DFT results

formula; space group; case; experiment; method; remark; result
Mg6MnAs2 (magnesium manganese arsenide); P-62m, hexagonal; -; -; PBEsol+SOC; -; "N(E) within ~0.2 eV of E_F 0.617 states/eV per atom; maximum local spin moment 3.398 μB; maximum on-site orbital magnetic moment (absolute value) 0.031 μB"
intermetallic Ta7Co; Pm-3, cubic; +0.75% (001) biaxial strain; -; r²SCAN; -; "N(E) within ~0.2 eV of E_F 0.919 states/eV per atom; ΔE vs. the undeformed cell 2.036 meV/atom; average in-plane stress (tensile positive) 2.591 GPa"
Mg2MnAs2O8; P-1, triclinic; -; -; GGA-PBEsol; -; maximum local spin moment 4.439 μB
Cd4GeSiO8; P2/m; -; -; HSE06@PBE; -; calculated direct gap E_g,dir 2.347 eV
CrGa2Sb2; Ibam; -; -; GGA-PBEsol; -; V/N 20.1 Å³ per atom
Ti3Br2Cl4; P3m1; on the lattice of Zr3Br2Cl4; -; r2SCAN+rVV10; -; calculated energy band gap 0.43 eV
K3ClBr2; P-3m1, trigonal; -; -; LDA; -; bulk modulus 22 GPa
Cd2SnHg3Te6 (cadmium tin mercury telluride); Cm, monoclinic; at 6 GPa; -; r²SCAN; -; V/N 26.3 Å³ per atom
IrNiCu3Al5; Cm; +3% shear strain between [100] and [010]; -; PET-OMat-S (machine-learned potential); -; "ΔE vs. the undeformed cell 2.876 meV/atom; shearing stress 2.175 GPa"
BaSiO3; P212121; -3.6% biaxial strain in the (100) plane; -; r²SCAN; doubtful; ΔE vs. the undeformed cell 16.30 meV/atom
NbGeO4; I-4, tetragonal; -; -; r²SCAN; -; "crystallographic density D_x 2.939 g/cm3; unit-cell edge length a 5.515 angstrom; c-axis length 8.528 angstrom"
intermetallic FeCo2Sn; P4/mmm, tetragonal; -; -; LDA; doubtful: it relaxed to a cell whose proportions differ from the given one's by over 8%; μ_orb of the most magnetic element 0.112 μB
ordered In0.4Ga0.2Al0.4As; I-4m2, tetragonal; -; -; GGA-PBEsol; -; E_form -0.30 eV/atom
ZrNbCAs; P6_3mc, hexagonal; -; -; r²SCAN; -; total energy with respect to the P-3m1 configuration with 10% unlike-atom pairs 0.504 meV/atom
ordered PbSe0.8Te0.2; I4/mmm, tetragonal; -; -; HSEsol; -; calculated energy band gap 0.58 eV
C6H8Al2O4; P-1, triclinic; -; -; rVV10; -; longest Al bond length in the first coordination shell 1.950 angstrom
CaYPd2Sn2; P-3m1; -; -; GGA-PBEsol; -; "elastic stiffness c33 56.59 GPa; elastic stiffness c44 34.22 GPa; Poisson's ratio (Voigt–Reuss–Hill average) 0.256; longitudinal sound speed in the polycrystalline material 3.898 km s⁻¹; polycrystalline shear wave velocity 2.231 km s⁻¹; Debye temperature Θ_D from the average sound velocity 263.7 K"
Cs2Ag2HfS4 (cesium silver hafnium sulfide); C222, orthorhombic; using the Cs2Na2HfS4 cell parameters; -; HSE; -; electron effective mass 0.38 mₑ
BaCuAs (barium copper arsenide); I4_1md, tetragonal; -; -; HSE; doubtful; calculated energy band gap 0.77 eV
intermetallic HfPdNiAl; P-3m1, trigonal; -; -; r²SCAN; -; "unit-cell edge length a 4.150 angstrom; c-axis length 8.310 angstrom; crystallographic density D_x 9.931 g/cm3; mean distance to the closest neighbouring atom 2.524 angstrom; d_min(Pd–any atom) 2.522 angstrom"
Mn3Ge (manganese germanide); Pm-3m, cubic; ++− spin pattern; Mn3Ge (phase not stated): band gap 0 eV (a metal, no gap); GGA-PBEsol; -; calculated energy band gap 0.00 eV
Sr3In3Ge2TaO14; P321; -; -; HSE06+BSE; -; RI at 589 nm (incl. excitons) 1.991
intermetallic TaTi5Fe2; P-4m2, tetragonal; -; -; r2SCAN-L; doubtful: it includes the strain energy of another functional's geometry; E_form 0.03 eV/atom
LiYRhSb (lithium yttrium rhodium antimonide); F-43m, cubic; -; -; AM05; -; electron effective mass 0.39 mₑ
HfSHCl; R3m, rhombohedral; -; -; mTASK; -; calculated energy band gap 3.56 eV
Nb2CS2; R-3m; -; -; r2SCAN+rVV10; -; N(E) within ~0.2 eV of E_F 0.310 states/eV per atom
intermetallic Mn2IrNi3Ga2; P-4m2, tetragonal; -; -; GGA-PBEsol; -; lowest Γ-point phonon frequency excluding acoustic modes (imaginary reported as negative) 123.9 cm⁻¹
In2AlPAs2; Pm, monoclinic; uniaxial strain ε = +2% along [001]; -; MACE-MPA-0 (machine-learned potential); -; V/N 26.6 Å³ per atom
CaLaSe2; P4/mmm; -; -; HSE; -; calculated energy band gap 0.00 eV
Nb3SnS5Se3; P3m1; at 1 GPa; -; GFN1-xTB (tight binding); doubtful: it relaxed to a cell whose proportions differ from the given one's by over 8%; N(E) within ~0.4 eV of E_F 0.867 states/eV per atom
intermetallic CsMg4Bi3; P4/mmm, tetragonal; -; -; r²SCAN; -; "unit-cell edge length a 4.811 angstrom; c-axis length 11.69 angstrom; crystallographic density D_x 5.261 g/cm3; mean distance to the closest neighbouring atom 3.069 angstrom"
Zr3Rh2PdAlIn2; Amm2; -1% biaxial strain in the (001) plane; -; HSE; -; V/N 18.2 Å³ per atom